Calculated properties

ωB97M-V//r2SCAN+rVV10 gives Cl atom adsorbed on the amorphous InGaZnO$_{4}$ surface at 6.9 OH/nm² (coverage 0.86 per nm²) (remark: not checked against measurements; one small patch, and a learned potential made the glass; the surface is metastable, as it has a lower form) an adsorption energy (negative if bound) of -0.97 eV and an adsorption energy (against half a free Cl2 molecule) of 0.28 eV. DD-PBE0 on HSE06 geometries predicts that the $\mathrm{Ga_{Si}}$–$\mathrm{V_{Si}}$ pair in diamond cubic Si (charge 0, spin 1/2, about Cs symmetry, nucleus: Si with 3 Si at 2.34 to 2.35 Å, with the most spin) (remark: the isotropic part lacks core polarization) has an isotropic ²⁹Si hyperfine coupling a of -269 MHz and an axial ²⁹Si hyperfine coupling b (A∥ = a + 2b) of -49.6 MHz. r2SCAN on r2SCAN+rVV10 geometries predicts that a Si atom (in HI2Si; bonded to H and 2 I, and to O of the surface) of reacted SiH2I2 (split into HI2Si (on O) and H (on Si)) on dried amorphous SiO2, with strained, exposed Si and 1.4 free OH per nm² (coverage 0.69 per nm²) (remark: one small patch, and a learned potential made the glass; the surface is metastable, as it has a lower form; other products may be lower) has a Bader charge of Si (ground state) of 2.55 e, a Bader charge of Si (with the core hole, counting its charge) of 1.52 e and an adsorbate's gain of Bader electrons with the core hole (which overstates the charge transfer) of 0.23. r2SCAN with HSE06 band edges predicts that a $\mathrm{Si_{Zr}}$ center in monoclinic ZrO$_{2}$ (with the pure elements as reservoirs) (remark: not checked against measurements) has a formation energy with Fermi level in mid gap of 4.65 eV and a most stable charge with Fermi level in mid gap of 0.00 e. rev-vdW-DF2 gives cyclo[CCHCHCH(O)CHCH]_ad + O_ad → cyclo[CCCHCH(O)CHCH]_ad + OH_ad on the (10-15) surface of Ru a C-H distance in the transition state (breaking bond) of 1.47 Å, a H-O distance in the transition state (forming bond) of 1.31 Å, a magnitude of the transition state's imaginary frequency (rigid slab) of 1637 cm-1, a net Bader charge on the adsorbate in the transition state of -1.88 e and a zero-point correction to the forward barrier of -0.18 eV. RPA+rSE@PBEsol//r2SCAN+rVV10 predicts that EtOH adsorbed on bare monoclinic HfO2(-111) (coverage 0.76 per nm², intact) (remark: not checked against measurements) has an adsorption energy (negative if bound) of -1.58 eV. optB88-vdW//r2SCAN+rVV10 gives the reaction Hf(MeCp)2Me(OMe) → Hf(MeCp)2(OMe)* + Me* (Hf(MeCp)2Me(OMe) = methoxo(methyl)bis(methylcyclopentadienyl)hafnium) at a full inhibitor layer of butylphosphonic acid (bound by BuPO3H2 → PC4H10O3* + ½ H2; 5.4 per nm²), less one molecule per cell, on clean (110) surface of tungsten (1.48 nm² cell) (remark: not checked against measurements; from a constrained structure, not a true saddle; the inhibitors move aside, over an unknown barrier; the reference layer relaxed to a lower form) a transition-state energy (relative to the separated reactants) of 5.79 eV, an activation barrier (from the adsorbed state) of 6.66 eV and a shift of the transition-state energy by the inhibitor (inhibited less uninhibited surface, each at its best site) of 8.21 eV. transition-state theory on HSE06-D3(BJ)//r2SCAN+rVV10 predicts that the reaction [C2H3O2]* + Ru(dmbd)(CO)3 → [C2H3O2]Ru(dmbd)(CO)2* + CO (Ru(dmbd)(CO)3 = tricarbonyl(2,3-dimethylbutadiene)ruthenium) at a full inhibitor layer of acetic acid (bound by AcOH + NH2* → C2H3O2* + NH3; 4.3 per nm²) on amorphous Si$_{3}$N$_{4}$ with 4.3 NH$_{2}$ and 4.3 NH per 100 Å² of surface (1.16 nm² cell, gas at 10 Pa) (remark: not checked against measurements; a spectator ligand has slipped on or left its metal; from a constrained structure, not a true saddle; its edge-sharing tetrahedra may be unusually reactive; one patch of a glass that a learned potential made; the slab has a lower form; the true top may be higher; with estimated vibrations) has a log10 of the net rate per site in s⁻¹, ignoring competing reactions (150 °C) of -19.8, a log10 of the net rate per site in s⁻¹, ignoring competing reactions (250 °C) of -16.7 and a log10 of the net rate per site in s⁻¹, ignoring competing reactions (350 °C) of -14.5. transition-state theory on rev-vdW-DF2//r2SCAN+rVV10 gives the reaction [C2H5O]* + Ru(EtCp)2 → EtCp* + [C2H5O]Ru(EtCp) (Ru(EtCp)2 = bis(ethylcyclopentadienyl)ruthenium) at a full inhibitor layer of ethanol (bound by EtOH → C2H5O* + ½ H2; 5.9 per nm²) on bare Mo(110) (1.54 nm² cell, gas at 10 Pa) (remark: not checked against measurements; a structure isn't fully relaxed; an inhibitor lifts off the surface, over an unknown barrier; from a constrained structure, not a true saddle; with estimated vibrations) a log10 of the rate constant of the reaction from the adsorbed state in s⁻¹ (250 °C) of -38.8. scalar-relativistic PBE0 predicts that an isolated pair of neutral O and Rb atoms (lowest electronic state found, relative to the separate atoms) (remark: not checked against measurements) has an interaction energy (1 Å apart) of 43.49 eV, an interaction energy (1.1 Å apart) of 25.43 eV, an interaction energy (1.2 Å apart) of 14.88 eV, an interaction energy (1.3 Å apart) of 8.616 eV, an interaction energy (1.4 Å apart) of 4.755 eV and an interaction energy (1.5 Å apart) of 2.235 eV. DFT-r2SCAN predicts that an In atom (bonded to 6 O; 3.52 Å from the defect) at an O vacancy holding one H (charge -1; as H on metal; the missing O was bonded to 2 Ga and 1 Zn; nearest metals Ga at 1.6 Å, Zn at 2.0 Å, In at 3.0 Å, Zn at 3.2 Å and Zn at 3.4 Å) in amorphous In-Ga-Zn oxide (In:Ga:Zn = 1:1:2) (remark: not checked against measurements; a learned potential made the glass; it may ionize in a larger cell; metals trap two of the electrons, and in HSE06 such forms are almost never as stable as charge +1; includes a lasting rearrangement of the glass; without the cell's charged background, about 0.2 eV higher per unit of positive charge; with the core hole its sign may differ) has an initial-state In 1s binding-energy shift (relative to its element's mean in the defect-free film) of -0.20 eV and an initial-state In 1s binding-energy shift (relative to the same atom without the defect) of 0.07 eV. DFT-HSE06 gives a $\mathrm{Ni_{Al}}$ center in ordered Ga$_{0.125}$Al$_{0.875}$N (space group Cm, #8) (an ordered alloy, on the 2a site with 4 N neighbours at a mean 1.90 Å) (remark: this method missed its lab check) a highest stable charge of 1 e and a lowest stable charge of -2 e. transition-state theory on r2SCAN+rVV10 (no better than guessing on published processes) gives the initial uptake of RuO4 with no inhibitor on bare tetragonal W2N(001), of the β-Mo2N type versus amorphous SiO2 with 4.1 OH per nm² (precursor at 10 Pa) (remark: this method missed its lab check on sticking probabilities; first steps on ideal surfaces, not a film's selectivity; one patch of a glass that a learned potential made; the limits are for a further step that takes 1 s or no time; the slab has a lower form; this approach missed its lab check on selectivity; uptake on W2N(001) may be too high) a lower limit of log10 of the uptake rate on W2N(001) over that on SiO2 (150 °C) of 11.3, a lower limit of log10 of the uptake rate on W2N(001) over that on SiO2 (250 °C) of 10.0, a lower limit of log10 of the uptake rate on W2N(001) over that on SiO2 (350 °C) of 9.1, a upper limit of log10 of the uptake rate on W2N(001) over that on SiO2 (150 °C) of 23.4, a upper limit of log10 of the uptake rate on W2N(001) over that on SiO2 (250 °C) of 22.0 and a upper limit of log10 of the uptake rate on W2N(001) over that on SiO2 (350 °C) of 21.1. ωB97M-V//r2SCAN+rVV10 gives pyrrole adsorbed on bare α-Al2O3(0001) (coverage 0.73 per nm², intact) an adsorption energy (negative if bound) of -1.42 eV. DFT-r2SCAN predicts that a $\mathrm{Al_{i}}$ center in V$_{2}$N (space group P-31m, #162) (remark: not checked against measurements) has a solution energy (against bulk Al) of 5.29 eV. DFT-r2SCAN gives a Zn atom (bonded to 4 O; 2.70 Å from the defect) at interstitial H (charge -1; as a hydroxyl; nearest metals Zn at 2.5 Å, Zn at 2.7 Å, Zn at 2.8 Å, Ga at 2.9 Å and Ga at 3.0 Å) in a-GaZnO (Ga:Zn = 1:2) (remark: not checked against measurements; a learned potential made the glass; it may ionize in a larger cell; metals trap two of the electrons, and in HSE06 such forms are almost never as stable as charge +1; without the cell's charged background, about 0.2 eV higher per unit of positive charge; with the core hole its sign may differ) an initial-state Zn 1s binding-energy shift (relative to its element's mean in the defect-free film) of -0.24 eV and an initial-state Zn 1s binding-energy shift (relative to the same atom without the defect) of 0.03 eV. CCSD(T)//PBE0-D3(BJ) predicts that the gas-phase reaction Cr(CO)5(thf) → Cr(CO)5 + THF (thf: tetrahydrofuran) (remark: the program warned about an electronic state) has a bond dissociation enthalpy at 298 K of 111.8 kJ/mol. RPBE//rev-vdW-DF2 gives the reaction Mo(NH2)F4* → Mo(NH)F4* + H* on Mo/N-terminated β-Mo2N(001) (remark: this method puts whole depositions too far uphill) a reaction energy (each species adsorbed separately) of 0.08 eV. HSE06 (partly with r2SCAN force constants) + T-matrix and Boltzmann transport predicts that a $\mathrm{F_{P}}$ center in zinc-blende AlP (space group F-43m, #216) (charge +2, F relaxed off the site, no free-carrier scattering) (remark: the same calculation in r2SCAN missed its lab check on dopants that give free carriers; the defect's scattering is probably a little low) has a threshold defect concentration (lowering the lattice thermal conductivity at 300 K by 10%) of 4.2e+18 cm⁻³ and a threshold defect concentration (lowering the lattice thermal conductivity at 300 K by 50%) of 5.3e+19 cm⁻³. r2SCAN+rVV10 predicts that pseudomorphic Ag/Zn(0001) (2 monolayers) has a work function of 4.88 eV, a shortest distance from the first layer to substrate Zn of 2.90 Å, a Bader charge per atom of the first layer of -0.04 e, a magnitude of the top layer's Hirshfeld spin moment per atom of 0.00 μB and a top layer's d-band centre relative to the Fermi level of -4.77 eV. PBEsol at r2SCAN's lattice predicts that the $\mathrm{H_{i}}$–$\mathrm{H_{i}}$ pair in periclase (MgO) (charge 0, C3v symmetry) (remark: the structure may be metastable in r2SCAN; the structure changed as it relaxed) has a bond length H-H (at the defect, 78-site cell, one k-point) of 0.884 Å. HSE06 on r2SCAN geometries predicts that a Zn atom (neighbours O at 1.89, 1.90 and 2.12 Å; nearest metal In at 2.88 Å; 1.79 Å from the defect) at an O vacancy (charge +1; the missing O was bonded to 1 In and 2 Zn; nearest metals Zn at 1.8 Å, In at 2.0 Å, Zn at 2.3 Å, In at 3.1 Å and In at 3.6 Å) in a-InZnO (In:Zn = 5:1) (remark: a learned potential made the glass; it may ionize in a larger cell; this form is never the stable one in HSE06) has a net s spin on the atom (in its PAW sphere) of 0.050 electrons, a net p spin on the atom (in its PAW sphere) of 0.054 electrons and a net d spin on the atom (in its PAW sphere) of 0.006 electrons. ωB97M-V//ωB97X-D3(BJ) gives gaseous CaCl (name: calcium monochloride) (remark: not checked against measurements) a vertical ionization energy of 5.93 eV, an adiabatic ionization energy of 5.89 eV, a vertical electron affinity of 1.16 eV, an adiabatic electron affinity of 1.23 eV and an anion vertical detachment energy of 1.24 eV. ωB97M-V//ωB97X-D3(BJ) gives the gas-phase dissociative ionization e⁻ + ZnCpMe → ZnCp + CH3⁺ + 2 e⁻ (remark: not checked against measurements) a thermochemical threshold energy at 0 K of 12.83 eV.